First-principles data

1. chlorine-on-oxygen substitutional defect in InGaZnO4 (amorphous, low density, 5.24 g/cm³), at an O site originally bonded to Ga at 1.81 Å, Ga at 1.86 Å, Zn at 2.00 Å: HSE06 hybrid DFT (remark: a learned potential made the glass; not checked against measurements; one site in one model; the ion has left its site, so it's more like an interstitial near a neutral vacancy) transition level ε(+1/-1) measured down from the CBM -0.52 eV